Within r2SCAN+DMFT at 600 K with a fixed double counting, face-centered cubic cobalt metal (double counting: fixed, bands: r2scan, kelvin: 600) is found to have a relative change in ρ at one-tenth of the assumed scattering rate of 59 %.

orthorhombic ThGe2 (thorium digermanide) (Cmmm) was studied in r²SCAN, where its shear modulus G equals 55 GPa and its E-modulus equals 138 GPa.

Within HSE06, Zr3GeO8 (I-42m) is found to have a calculated E_gap of 5.74 eV.

Within r2SCAN+U, Li2MnTi3O8 (P31c) is found to have a bulk modulus K of 125 GPa.

monoclinic Al2Cu2Se3Te (C2) was studied in an optimally tuned hybrid (PBE-based, with a spin-orbit correction), where its calculated Eg^dir − Eg (optimally tuned hybrid) equals 0.00 eV.

AgAuO2 (P21/c) was studied in an optimally tuned hybrid (PBE-based, with a spin-orbit correction), where its calculated Eg^dir − Eg (optimally tuned hybrid) equals 0.27 eV.

orthorhombic Cd2MgSe3 (Imm2) was studied in HSE06, where its calculated minimum direct band gap equals 2.11 eV, its calculated Eg^SOC equals 1.99 eV, its ρ equals 4.80 g cm⁻³ and its formation energy with respect to competing phases equals 3 meV atom⁻¹.

orthorhombic PrGaO3 (praseodymium orthogallate) (Pnma) was studied in r2SCANh, where its ε∞ equals 4.32, its wavenumber of the lowest optical phonon at the Γ point equals 89 cm-1 and its highest optical phonon frequency for q → 0 including the nonanalytic term equals 719 cm-1.